Calculated properties

formula; space group; case; theory; result
rhombohedral BaSrO2; R-3m, rhombohedral; (11-20) biaxial strain, ε = -1.2%; DFT-PBEsol; "E_strained − E_unstrained 2.882 meV atom⁻¹; mean in-plane normal stress in the tension-positive convention -1.972 GPa"
orthorhombic SnSiO4; Pmn2_1, orthorhombic; (100) in-plane biaxial strain of +1.5%, no out-of-plane cell relaxation; DFT-PBEsol; "E_strained − E_unstrained 6.222 meV atom⁻¹; mean in-plane normal stress in the tension-positive convention 6.938 GPa"
trigonal Pb3S2Se; P-3m1, trigonal; +1.5% strain along the [11-20] axis, no transverse cell relaxation; DFT-PBEsol; "E_strained − E_unstrained 1.681 meV atom⁻¹; σ_uniaxial (tensile > 0) 1.402 GPa"
monoclinic Hf3Zr3N4; C2/m, monoclinic; uniaxial [001] strain of +3%; PET-OMAD-S (machine-learned potential); "E_strained − E_unstrained 10.71 meV atom⁻¹; σ_uniaxial (tensile > 0) 8.174 GPa"
hexagonal KSn2AsBr2; P-6m2, hexagonal; under +3.6% shear between [0001] and [11-20]; PET-MAD-S 1.6 (machine-learned potential); "E_strained − E_unstrained 2.556 meV atom⁻¹; shear component of the stress tensor 0.724 GPa"
SnGeSi14; P-42m; +1.5% uniaxial strain along [001]; DFT (r2SCAN); "E_strained − E_unstrained 1.918 meV atom⁻¹; σ_uniaxial (tensile > 0) 1.943 GPa"
alpha-CsCl; Pm-3m, cubic; (111) biaxial strain, ε = -0.75%; PET-MAD-S 1.6 (machine-learned potential); "E_strained − E_unstrained 0.642 meV atom⁻¹; mean in-plane normal stress in the tension-positive convention -0.355 GPa"
monoclinic LaTaO4; P21/c; +0.5% uniaxial strain along [010]; PET-OMAD-S (machine-learned potential); "E_strained − E_unstrained 0.994 meV atom⁻¹; σ_uniaxial (tensile > 0) 0.408 GPa"
NbMoCo4; F-43m; +3% uniaxial strain along [111], other dimensions held; MACE-MPA-0 (machine-learned potential); "E_strained − E_unstrained 8.629 meV atom⁻¹; σ_uniaxial (tensile > 0) 6.745 GPa"
trigonal LaYO3; P3m1, trigonal; (10-10) in-plane biaxial strain of -1.5%, no out-of-plane cell relaxation; DFT-PBEsol; "E_strained − E_unstrained 6.367 meV atom⁻¹; mean in-plane normal stress in the tension-positive convention -4.504 GPa"
hcp Fe; -; uniaxial [11-20] strain of +1.5%; PET-OMAD-S (machine-learned potential); "E_strained − E_unstrained 3.067 meV atom⁻¹; σ_uniaxial (tensile > 0) 6.494 GPa"
tetragonal Ta2NbMo2C5; I4/mmm, tetragonal; (001) in-plane biaxial strain of -3%, no out-of-plane cell relaxation; PET-OMat-S (machine-learned potential); "E_strained − E_unstrained 54.92 meV atom⁻¹; mean in-plane normal stress in the tension-positive convention -29.35 GPa"
hexagonal SiC; P6_3mc, hexagonal; (0001) in-plane biaxial strain of +1.6%, no out-of-plane cell relaxation; PET-OMAD-S (machine-learned potential); "E_strained − E_unstrained 9.304 meV atom⁻¹; mean in-plane normal stress in the tension-positive convention 8.704 GPa"
orthorhombic Sc2GaAlN4; Imm2, orthorhombic; +1.5% strain along the [010] axis, no transverse cell relaxation; MACE-MPA-0+D3(BJ) (machine-learned potential); "E_strained − E_unstrained 2.416 meV atom⁻¹; σ_uniaxial (tensile > 0) 4.911 GPa"
VTaAs2Br2; -; 2D slab, isotropic in-plane strain of -1%; PET-OMat-S (machine-learned potential); "E_strained − E_unstrained 1.396 meV atom⁻¹; mean in-plane 2D stress (positive = tensile) -0.632 N/m"
hexagonal CaMg9Co2; P6/mmm, hexagonal; uniaxial [1-100] strain of +0.8%; CHGNet 0.3.0 (machine-learned potential); "E_strained − E_unstrained 0.133 meV atom⁻¹; σ_uniaxial (tensile > 0) 0.230 GPa"
orthorhombic Cd4HgSe2Te3; Imm2, orthorhombic; (100) biaxial strain, ε = -1%; Stillinger-Weber (force field); "E_strained − E_unstrained 1.687 meV atom⁻¹; mean in-plane normal stress in the tension-positive convention -0.861 GPa"
rock-salt PbSe; -; (001) biaxial strain, ε = +1.6%; PET-OMat-S (machine-learned potential); "E_strained − E_unstrained 5.272 meV atom⁻¹; mean in-plane normal stress in the tension-positive convention 1.713 GPa"
hexagonal SiP2O7; P6_3/m, hexagonal; (0001) biaxial strain, ε = +3%; SevenNet-0 (machine-learned potential); "E_strained − E_unstrained 8.852 meV atom⁻¹; mean in-plane normal stress in the tension-positive convention 3.882 GPa"
HfTaSe4; -; 2D slab, uniaxial ΔL/L0 = -1% along the in-plane direction orthogonal to a shortest lattice vector; PET-OMat-S (machine-learned potential); "E_strained − E_unstrained 0.818 meV atom⁻¹; uniaxial stress (tension positive) -0.715 N/m"
orthorhombic W2MoO9; Cmmm, orthorhombic; uniaxial [010] strain of +1%; DFT-PBEsol; "E_strained − E_unstrained 1.486 meV atom⁻¹; σ_uniaxial (tensile > 0) 3.493 GPa"
rock-salt LaAs; Fm-3m; +1.5% uniaxial strain along [110], other dimensions held; MACE-MPA-0 (machine-learned potential); "E_strained − E_unstrained 2.377 meV atom⁻¹; σ_uniaxial (tensile > 0) 1.689 GPa"
Pb8S7Se; P2/m; +0.75% biaxial strain in the (001) plane; MACE-MPA-0 (machine-learned potential); "E_strained − E_unstrained 0.634 meV atom⁻¹; mean in-plane normal stress in the tension-positive convention 0.487 GPa"
2H-Si; -; uniaxial [1-100] strain of +2.4%; DFT-PBE; "E_strained − E_unstrained 5.906 meV atom⁻¹; σ_uniaxial (tensile > 0) 3.848 GPa"